Relaxed structures from a DFT study of V on Si's site at the Si core of the 30° Shockley partial in SiC (F-43m)

They can include metastable forms and reference structures, such as a clean host or a free molecule. Learned potentials proposed many of the starting structures, and made any amorphous part.

The defect in the dipole's cell (C288Si287V, charge -1, net moment 2 μB), relaxed in r2SCAN:
576
Lattice="16.4965 -15.1155 0.7512 15.6266 15.1155 -0.6638 0 0 12.3218" pbc="T T T"
C 9.608 7.233 -0.28
Si 20.342 5.345 -0.165
C 20.322 7.225 -0.17
Si 11.407 7.857 -0.191
Si 22.091 7.859 -0.225
C 11.43 9.741 -0.167
C 16.853 2.196 -0.056
Si 13.273 2.825 -0.093
Si 18.618 2.829 -0.081
C 13.224 4.709 -0.144
C 18.572 4.713 -0.124
Si 15.004 5.338 -0.123
C 14.988 7.223 -0.133
Si 16.767 7.851 -0.127
C 16.774 9.736 -0.101
Si 13.222 10.375 -0.104
Si 18.549 10.362 -0.12
C 18.572 12.247 -0.067
Si 11.667 0.301 0.04
C 13.297 12.265 -0.019
Si 15.078 12.898 -0.006
C 9.974 -0.362 0.115
Si 9.987 -2.251 0.23
Si 20.623 -2.189 0.172
C 24.331 -2.751 0.305
Si 8.252 -4.815 0.368
Si 24.321 -4.668 0.368
C 8.273 -2.994 0.362
C 6.463 -5.391 0.455
Si 4.707 -2.234 0.55
Si 26.181 -2.164 0.652
C 4.737 -0.336 0.661
Si 3.05 0.319 0.748
C 31.695 -0.32 0.855
Si 29.939 0.32 0.909
C 3.239 2.212 0.917
C 26.319 -0.273 0.98
Si 5.059 2.823 0.975
C 5.099 4.715 1.057
Si 26.528 2.905 1.15
C 26.543 4.776 1.18
Si 6.905 5.324 1.186
Si 8.71 7.88 1.233
C 7.369 -0.501 1.261
C 8.785 2.146 1.316
C 24.755 2.354 1.263
C 10.525 4.702 1.325
Si 22.995 5.389 1.291
C 22.982 7.257 1.299
Si 10.565 2.812 1.382
Si 21.273 2.844 1.402
C 15.904 4.709 1.425
C 21.235 4.729 1.367
Si 12.315 5.334 1.379
Si 17.678 5.339 1.416
C 12.307 7.221 1.363
C 17.659 7.222 1.408
Si 19.433 7.85 1.381
Si 14.094 7.852 1.405
C 14.111 9.74 1.435
C 19.432 9.73 1.401
C 23.092 -0.305 1.488
Si 19.6 0.319 1.548
C 14.18 2.194 1.47
C 19.515 2.205 1.465
Si 15.952 2.825 1.471
Si 15.895 10.369 1.451
C 15.946 12.259 1.518
Si 17.726 12.894 1.503
C 12.523 -0.325 1.618
C 17.842 -0.317 1.581
Si 9.001 0.271 1.571
Si 14.279 0.31 1.58
Si 24.736 0.531 1.597
C 14.409 -12.897 1.704
Si 16.188 -12.271 1.678
C 16.233 -10.379 1.735
Si 18.018 -9.753 1.744
Si 16.217 -4.718 1.737
C 16.167 -2.833 1.686
Si 12.606 -2.209 1.705
Si 17.937 -2.203 1.68
Si 12.69 -9.733 1.785
C 12.689 -7.852 1.801
C 18.031 -7.862 1.764
Si 14.463 -7.23 1.767
Si 19.82 -7.235 1.797
C 14.443 -5.345 1.753
C 19.81 -5.345 1.776
Si 10.885 -4.734 1.818
Si 21.6 -4.708 1.819
C 10.853 -2.851 1.781
C 21.557 -2.82 1.752
Si 7.359 -2.303 1.843
Si 23.342 -2.156 1.763
C 23.416 -7.882 1.913
Si 9.134 -7.247 1.9
C 9.122 -5.378 1.912
C 25.222 -5.325 1.953
Si 5.576 -4.763 2.011
C 5.591 -2.892 2.039
Si 27.031 -4.72 2.107
Si 5.798 0.275 2.116
C 27.072 -2.829 2.204
Si 28.891 -2.216 2.27
C 2.196 -0.325 2.283
Si 0.447 0.315 2.335
C 29.037 -0.318 2.429
Si 27.301 0.326 2.521
C 5.989 2.155 2.506
C 27.382 2.231 2.659
Si 25.659 5.388 2.739
Si 7.816 2.747 2.779
Si 23.892 2.947 2.83
C 7.813 4.665 2.764
C 23.875 4.802 2.821
Si 9.607 5.323 2.837
C 9.609 7.229 2.802
C 22.163 2.225 2.942
C 13.221 4.702 2.936
Si 20.343 5.348 2.915
C 14.99 7.221 2.948
C 20.323 7.23 2.91
Si 11.406 7.855 2.888
Si 22.094 7.867 2.855
C 11.424 9.748 2.909
Si 22.227 0.33 3.039
C 11.482 2.183 2.965
C 16.855 2.198 3.023
Si 13.266 2.818 2.989
Si 18.619 2.831 2.999
C 18.574 4.715 2.956
Si 15.003 5.335 2.958
Si 16.77 7.851 2.954
C 16.781 9.738 2.979
Si 13.218 10.371 2.976
Si 18.56 10.366 2.96
C 18.607 12.258 3.012
C 15.189 -0.32 3.125
C 20.485 -0.309 3.114
Si 11.584 0.303 3.132
Si 16.943 0.312 3.106
C 13.267 12.262 3.054
Si 15.061 12.896 3.071
C 17.064 -12.903 3.208
Si 18.857 -12.274 3.216
C 13.506 -2.839 3.244
C 18.85 -2.831 3.242
Si 15.267 -2.205 3.213
C 9.79 -0.342 3.216
Si 13.531 -12.264 3.262
C 13.567 -10.373 3.31
C 18.906 -10.382 3.285
Si 20.702 -9.761 3.338
Si 15.346 -9.748 3.284
C 15.353 -7.859 3.303
Si 17.134 -7.233 3.301
C 11.783 -5.356 3.343
C 17.117 -5.346 3.285
Si 13.549 -4.722 3.294
Si 18.9 -4.718 3.299
Si 9.942 -2.218 3.315
Si 20.629 -2.194 3.254
C 10.029 -7.862 3.415
C 20.721 -7.864 3.352
Si 11.8 -7.234 3.353
Si 22.517 -7.235 3.426
C 22.521 -5.328 3.389
C 24.329 -2.747 3.395
C 6.455 -5.373 3.537
Si 8.216 -4.735 3.455
Si 24.32 -4.673 3.455
C 8.179 -2.816 3.454
Si 4.77 -2.243 3.627
Si 26.183 -2.185 3.732
C 4.951 -0.349 3.717
Si 3.149 0.303 3.811
C 31.659 -0.322 3.938
Si 29.908 0.316 3.999
Si 24.774 0.526 3.963
C 3.263 2.199 3.991
Si 5.073 2.811 4.049
C 26.419 -0.315 4.062
C 5.104 4.709 4.13
Si 26.538 2.9 4.232
C 24.781 2.343 4.349
C 26.549 4.772 4.258
Si 6.906 5.321 4.263
Si 8.709 7.875 4.314
C 8.75 2.126 4.416
C 10.518 4.691 4.407
C 21.233 4.729 4.447
Si 22.992 5.389 4.378
C 12.306 7.213 4.438
C 22.981 7.257 4.379
C 14.182 2.194 4.549
C 19.511 2.205 4.544
Si 10.552 2.796 4.469
Si 21.269 2.845 4.486
C 15.904 4.709 4.506
Si 12.312 5.326 4.458
Si 17.678 5.338 4.497
C 17.658 7.221 4.489
Si 14.092 7.848 4.484
Si 19.432 7.848 4.463
C 14.11 9.737 4.511
C 19.429 9.727 4.486
Si 15.894 10.368 4.528
C 23.193 -0.274 4.594
Si 14.282 0.309 4.643
Si 19.588 0.319 4.637
Si 15.953 2.825 4.551
C 15.944 12.258 4.587
Si 17.726 12.895 4.572
C 12.531 -0.328 4.666
C 17.833 -0.318 4.663
C 14.397 -12.901 4.783
Si 16.18 -12.271 4.759
C 16.228 -10.38 4.816
Si 18.015 -9.751 4.825
C 18.03 -7.861 4.845
Si 14.463 -7.231 4.849
C 14.442 -5.346 4.835
Si 16.215 -4.719 4.818
C 10.853 -2.857 4.837
C 16.164 -2.834 4.766
C 21.566 -2.809 4.831
Si 12.607 -2.212 4.773
Si 17.933 -2.204 4.758
Si 8.928 0.263 4.823
Si 12.692 -9.735 4.867
C 12.689 -7.853 4.883
Si 19.819 -7.234 4.879
C 19.81 -5.342 4.856
Si 10.886 -4.737 4.885
Si 21.602 -4.703 4.901
Si 23.362 -2.144 4.862
C 23.415 -7.886 4.993
Si 9.133 -7.248 4.962
C 9.123 -5.381 4.958
C 25.218 -5.332 5.034
Si 5.573 -4.769 5.104
Si 7.336 -2.296 5.105
Si 27.026 -4.729 5.193
C 5.579 -2.901 5.153
C 27.059 -2.837 5.27
C 2.205 -0.324 5.326
Si 28.877 -2.214 5.359
Si 0.45 0.314 5.391
Si 5.721 0.291 5.37
C 29.006 -0.317 5.529
Si 27.247 0.33 5.625
C 5.956 2.178 5.604
C 7.34 -0.489 5.684
C 27.378 2.229 5.742
C 7.807 4.671 5.845
Si 25.654 5.388 5.818
Si 7.796 2.761 5.87
Si 23.898 2.901 5.903
C 23.879 4.777 5.895
Si 9.604 5.322 5.918
C 9.607 7.224 5.881
Si 22.091 7.859 5.936
C 11.499 2.185 6.044
C 22.159 2.225 6.017
C 13.223 4.708 6.017
C 18.572 4.713 6.037
Si 15.004 5.337 6.039
Si 20.341 5.345 5.996
C 14.988 7.222 6.029
C 20.321 7.225 5.991
Si 11.407 7.846 5.964
Si 16.767 7.85 6.034
C 11.429 9.725 5.978
Si 18.548 10.361 6.041
Si 22.257 0.339 6.105
C 16.852 2.196 6.105
Si 13.272 2.825 6.068
Si 18.618 2.829 6.08
C 16.773 9.735 6.06
Si 13.218 10.369 6.053
C 18.572 12.247 6.094
C 13.281 12.26 6.124
Si 15.07 12.896 6.146
C 15.172 -0.32 6.209
C 20.497 -0.305 6.176
Si 11.667 0.301 6.201
Si 16.935 0.31 6.189
C 17.065 -12.905 6.28
Si 13.527 -12.27 6.346
Si 18.86 -12.277 6.29
C 13.497 -2.836 6.326
C 18.84 -2.832 6.315
Si 15.261 -2.205 6.294
Si 20.615 -2.193 6.324
C 9.974 -0.362 6.276
C 13.566 -10.377 6.391
C 18.906 -10.385 6.359
Si 15.344 -9.751 6.366
Si 20.702 -9.767 6.414
C 15.352 -7.862 6.384
C 20.718 -7.87 6.431
Si 11.795 -7.231 6.434
Si 17.132 -7.236 6.382
C 11.773 -5.35 6.424
C 17.115 -5.348 6.365
Si 13.544 -4.72 6.375
Si 18.896 -4.719 6.378
Si 9.987 -2.251 6.391
C 10.02 -7.851 6.494
Si 22.514 -7.241 6.506
C 22.513 -5.335 6.47
Si 8.251 -4.815 6.53
Si 24.313 -4.68 6.538
C 8.273 -2.994 6.524
C 24.308 -2.762 6.474
C 6.462 -5.391 6.617
Si 4.707 -2.234 6.712
Si 26.151 -2.188 6.814
C 4.737 -0.337 6.822
Si 3.049 0.318 6.909
C 31.685 -0.322 7.011
C 26.307 -0.293 7.139
Si 29.925 0.313 7.071
C 3.237 2.209 7.077
Si 5.057 2.82 7.136
C 5.096 4.711 7.218
Si 26.524 2.892 7.308
C 26.542 4.768 7.335
Si 6.902 5.319 7.347
C 7.369 -0.501 7.422
C 24.752 2.34 7.426
Si 8.706 7.873 7.393
C 8.785 2.146 7.478
Si 10.565 2.811 7.544
C 10.525 4.701 7.487
C 21.235 4.728 7.527
Si 12.314 5.335 7.54
Si 22.994 5.387 7.451
C 12.305 7.222 7.524
C 22.982 7.256 7.459
Si 19.432 7.849 7.542
C 23.081 -0.315 7.649
C 14.18 2.194 7.632
C 19.514 2.204 7.625
Si 15.952 2.825 7.633
Si 21.273 2.843 7.564
C 15.903 4.71 7.587
Si 17.678 5.339 7.578
C 17.658 7.222 7.57
Si 14.091 7.853 7.566
C 14.107 9.741 7.594
C 19.431 9.73 7.563
Si 15.891 10.37 7.611
C 17.842 -0.319 7.741
Si 9.001 0.271 7.732
Si 14.279 0.31 7.742
Si 19.6 0.317 7.709
C 15.938 12.259 7.674
Si 17.72 12.894 7.661
Si 16.184 -12.275 7.838
C 16.166 -2.835 7.845
Si 17.936 -2.205 7.838
C 12.523 -0.325 7.779
Si 24.729 0.513 7.773
C 14.404 -12.903 7.861
C 16.229 -10.383 7.895
Si 18.014 -9.757 7.905
Si 12.688 -9.738 7.946
C 18.026 -7.867 7.925
Si 14.462 -7.232 7.928
C 19.797 -5.353 7.935
C 14.441 -5.347 7.913
Si 16.215 -4.72 7.897
C 10.853 -2.852 7.942
C 21.513 -2.829 7.893
Si 12.607 -2.209 7.867
Si 23.291 -2.182 7.925
C 12.688 -7.855 7.961
Si 19.814 -7.242 7.958
Si 10.885 -4.734 7.979
Si 21.583 -4.716 7.979
Si 7.359 -2.303 8.004
C 23.411 -7.891 8.074
Si 9.134 -7.248 8.061
C 9.123 -5.378 8.073
C 25.214 -5.342 8.11
Si 5.575 -4.764 8.172
C 5.591 -2.892 8.201
Si 27.03 -4.737 8.256
C 27.103 -2.887 8.266
Si 5.798 0.275 8.278
Si 28.87 -2.226 8.426
C 2.192 -0.326 8.442
Si 0.442 0.313 8.494
C 29.032 -0.323 8.589
Si 27.296 0.325 8.707
C 5.989 2.154 8.667
C 27.387 2.241 8.81
Si 7.816 2.747 8.94
C 7.813 4.665 8.925
Si 25.66 5.384 8.899
Si 23.891 2.945 8.992
C 23.875 4.801 8.979
Si 9.607 5.325 8.999
C 9.608 7.23 8.963
Si 22.094 7.867 9.016
C 11.482 2.184 9.126
C 22.161 2.224 9.102
C 13.22 4.706 9.098
C 18.574 4.715 9.117
Si 15.002 5.337 9.12
Si 20.343 5.348 9.076
C 14.988 7.223 9.109
C 20.324 7.23 9.071
Si 11.404 7.861 9.051
Si 16.768 7.852 9.115
C 16.779 9.74 9.14
C 11.423 9.75 9.071
Si 13.214 10.378 9.137
Si 18.558 10.367 9.121
Si 22.228 0.328 9.202
C 16.856 2.197 9.184
Si 13.266 2.82 9.151
Si 18.62 2.83 9.16
C 13.265 12.267 9.214
C 18.603 12.259 9.172
Si 15.055 12.897 9.229
C 15.19 -0.321 9.287
C 20.483 -0.311 9.276
Si 11.584 0.303 9.294
Si 16.945 0.311 9.268
C 17.06 -12.905 9.367
Si 13.529 -12.262 9.42
Si 18.854 -12.277 9.376
C 18.902 -10.387 9.446
Si 15.345 -9.748 9.445
C 17.114 -5.348 9.446
C 13.508 -2.84 9.405
C 18.841 -2.834 9.403
Si 15.268 -2.206 9.375
Si 20.617 -2.199 9.412
C 9.79 -0.342 9.377
C 13.568 -10.37 9.47
Si 20.697 -9.766 9.498
C 15.352 -7.86 9.464
C 20.712 -7.875 9.512
Si 11.8 -7.235 9.514
Si 17.132 -7.235 9.462
C 11.783 -5.356 9.504
C 22.496 -5.355 9.547
Si 13.549 -4.723 9.455
Si 18.895 -4.721 9.46
C 24.169 -2.805 9.491
Si 9.943 -2.218 9.476
C 10.03 -7.864 9.575
Si 22.506 -7.246 9.585
Si 8.216 -4.735 9.616
Si 24.287 -4.677 9.598
C 8.179 -2.817 9.615
C 6.455 -5.373 9.698
Si 4.768 -2.243 9.787
V 26.115 -2.183 9.883
C 4.949 -0.349 9.878
Si 3.147 0.303 9.971
C 31.66 -0.321 10.099
Si 24.793 0.525 10.137
Si 29.906 0.316 10.161
C 3.262 2.198 10.151
Si 5.073 2.811 10.209
C 26.459 -0.197 10.277
C 5.104 4.709 10.291
Si 26.54 2.896 10.394
C 26.55 4.773 10.419
Si 6.907 5.323 10.424
C 24.773 2.355 10.509
Si 22.993 5.39 10.538
C 22.981 7.258 10.539
Si 8.71 7.888 10.472
C 8.751 2.128 10.577
Si 10.552 2.799 10.631
Si 21.27 2.844 10.646
C 10.518 4.694 10.569
C 21.234 4.729 10.608
Si 12.311 5.332 10.621
C 12.304 7.221 10.604
C 17.658 7.222 10.65
Si 19.432 7.848 10.623
Si 14.091 7.853 10.646
C 19.429 9.728 10.647
C 14.183 2.194 10.709
C 19.512 2.204 10.706
Si 15.953 2.825 10.712
C 15.904 4.71 10.667
Si 17.678 5.338 10.657
C 14.108 9.741 10.673
Si 15.892 10.371 10.69
C 15.941 12.261 10.749
Si 17.724 12.896 10.733
C 12.531 -0.327 10.827
C 17.835 -0.319 10.826
C 23.192 -0.273 10.755
Si 14.283 0.309 10.803
Si 19.59 0.318 10.798
C 14.395 -12.897 10.943
Si 16.178 -12.271 10.919
C 16.166 -2.834 10.93
Si 12.607 -2.212 10.934
Si 17.935 -2.204 10.923
C 16.229 -10.379 10.976
Si 18.014 -9.752 10.985
Si 12.692 -9.733 11.028
C 12.69 -7.851 11.044
C 18.028 -7.862 11.006
Si 14.463 -7.23 11.01
Si 19.817 -7.236 11.039
C 14.442 -5.345 10.997
C 19.805 -5.344 11.018
Si 10.886 -4.737 11.046
Si 16.216 -4.719 10.98
C 10.854 -2.857 10.997
C 21.544 -2.812 11
Si 23.342 -2.151 10.99
Si 8.928 0.263 10.984
Si 9.134 -7.249 11.122
C 9.124 -5.382 11.118
Si 21.596 -4.706 11.059
C 23.416 -7.884 11.152
C 25.219 -5.315 11.187
Si 5.572 -4.769 11.264
C 5.578 -2.901 11.313
Si 7.336 -2.296 11.265
Si 27.034 -4.695 11.355
C 27.135 -2.835 11.526
Si 28.889 -2.204 11.536
C 2.206 -0.323 11.487
Si 5.721 0.292 11.531
Si 0.452 0.315 11.551
C 29.026 -0.304 11.704
C 7.34 -0.489 11.844
Si 27.272 0.372 11.799
C 5.957 2.179 11.765
C 27.39 2.262 11.92
Si 7.797 2.763 12.031
C 7.808 4.674 12.007
Si 25.656 5.389 11.978
Si 23.897 2.909 12.059
C 23.879 4.783 12.058
Si 9.605 5.328 12.079
C 11.499 2.186 12.204
C 22.16 2.226 12.179
C 20.5 -0.304 12.342
Si 16.935 0.311 12.35
Si 22.261 0.339 12.261
C 17.065 -12.903 12.441
C 15.173 -0.32 12.37
Si 13.533 -12.256 12.51
Si 18.86 -12.275 12.451
C 18.908 -10.383 12.52
Si 15.348 -9.746 12.527
C 15.355 -7.858 12.546
Si 17.135 -7.233 12.543
C 17.118 -5.345 12.528
Si 13.544 -4.719 12.536
Si 18.899 -4.717 12.541
C 13.497 -2.835 12.487
C 18.847 -2.83 12.486
Si 15.262 -2.205 12.456
C 13.572 -10.366 12.553
Si 20.704 -9.765 12.575
C 20.721 -7.867 12.591
Si 11.796 -7.23 12.595
C 11.774 -5.349 12.585
C 22.52 -5.328 12.629
C 10.021 -7.85 12.656
Si 22.518 -7.235 12.664
